Computed values

Task: estimate the r2SCAN meta-GGA result for Fe5Pd in P4/mmm (remark: the magnetic order is undecided).
Answer: maximum on-site magnetic moment 3.14 μ_B, saturation magnetic polarisation J_s 2.25 T, absolute value of the spin polarization at E_F 61 % and energy by which FM order is favored over the best competing order 4 meV per magnetic atom

Task: estimate the r2SCAN+U result for CoPtGa₂O₆ in R3.
Answer: maximum on-site magnetic moment 2.58 μ_B, saturation magnetic polarisation J_s 0.00 T and energy by which FM order is favored over the best competing order -1 meV per magnetic atom

Q: What does r2SCAN+rVV10 give for VAu₅BeSb₃ in P4/m?
A: The maximum on-site magnetic moment is 2.06 μ_B, the saturation magnetic polarisation J_s is 0.00 T, the absolute value of the spin polarization at E_F is 0.00 % and the energy by which FM order is favored over the best competing order is -133 meV per magnetic atom.

Q: What does r2SCAN meta-GGA give for FePdPt₉Cr₂Te₂₀ in P3m1?
A: The maximum on-site magnetic moment is 3.24 μ_B, the saturation magnetic polarisation J_s is 0.04 T, the absolute value of the spin polarization at E_F is 9 % and the energy by which FM order is favored over the best competing order is -177 meV per magnetic atom.

Q: What does r2SCAN+U give for CoIBr in I212121?
A: The maximum on-site magnetic moment is 2.57 μ_B, the saturation magnetic polarisation J_s is 0.00 T and the energy by which FM order is favored over the best competing order is -26 meV per magnetic atom.

Task: estimate the r2SCAN+U+rVV10 result for MnFe₂O₄ in P3m1.
Answer: maximum on-site magnetic moment 4.07 μ_B, saturation magnetic polarisation J_s 0.00 T and energy by which FM order is favored over the best competing order -227 meV per magnetic atom
When MnFe2O4 (Fd-3m) is measured, the saturation magnetisation is 0.515 T (298 K). When MnFe2O4 (spinel, Fd-3m) is measured, the ordered moment is 4.6 μB (powder, for Mn, 4.2 K, mean over tetrahedral A site, about 81% Mn, rest Fe, neutron diffraction).

Q: What does r2SCAN meta-GGA give for Zr₂AgSi in I4/mcm (remark: the magnetic order is undecided)?
A: The maximum on-site magnetic moment is 0.11 μ_B, the saturation magnetic polarisation J_s is 0.07 T, the absolute value of the spin polarization at E_F is 7 % and the energy by which FM order is favored over the best competing order is 2 meV per magnetic atom.

Task: estimate the r2SCAN meta-GGA result for Sr₄Tc₅O₁₅ in R3̄m.
Answer: maximum on-site magnetic moment 1.33 μ_B, saturation magnetic polarisation J_s 0.00 T and absolute value of the spin polarization at E_F 0.00 %

Q: What does r2SCAN+rVV10 give for GeV2S7 in P1?
A: The maximum on-site magnetic moment is 1.33 μ_B, the saturation magnetic polarisation J_s is 0.00 T and the energy by which FM order is favored over the best competing order is -5 meV per magnetic atom.

Task: estimate the r2SCAN+rVV10 result for Fe₃Co₂Ni in P3̄m1.
Answer: maximum on-site magnetic moment 3.10 μ_B, saturation magnetic polarisation J_s 2.32 T, absolute value of the spin polarization at E_F 82 % and energy by which FM order is favored over the best competing order 96 meV per magnetic atom

Q: What does r2SCAN meta-GGA give for Mn2RuSn in I-4m2?
A: The maximum on-site magnetic moment is 3.80 μ_B, the saturation magnetic polarisation J_s is 0.00 T, the absolute value of the spin polarization at E_F is 76 % and the energy by which FM order is favored over the best competing order is -162 meV per magnetic atom.

Task: estimate the DFT (PBEsol) result for Zr₂VAl₃ in P6₃/mmc.
Answer: maximum on-site magnetic moment 1.47 μ_B, saturation magnetic polarisation J_s 0.20 T, absolute value of the spin polarization at E_F 2 % and energy by which FM order is favored over the best competing order 61 meV per magnetic atom

Task: estimate the r2SCAN+rVV10 result for V₂SiSe₅ in P1̄ (remark: the magnetic order is undecided).
Answer: maximum on-site magnetic moment 2.07 μ_B, saturation magnetic polarisation J_s 0.25 T, absolute value of the spin polarization at E_F 100 % and energy by which FM order is favored over the best competing order 0.0 meV per magnetic atom

Task: estimate the r2SCAN meta-GGA result for Pt3AgO in C2/m (remark: the magnetic order is undecided).
Answer: maximum on-site magnetic moment 0.06 μ_B, saturation magnetic polarisation J_s 0.01 T and absolute value of the spin polarization at E_F 0.00 %

Task: estimate the HSE06 hybrid DFT result for Cu₅FeSc₆O₁₃ in P6̄m2.
Answer: maximum on-site magnetic moment 3.81 μ_B and saturation magnetic polarisation J_s 0.00 T

Q: What does r2SCAN+U give for Ca₂FeAl₂Si₃O₁₂(OH) in P2₁/m?
A: The maximum on-site magnetic moment is 3.94 μ_B, the saturation magnetic polarisation J_s is 0.00 T and the energy by which FM order is favored over the best competing order is -9 meV per magnetic atom.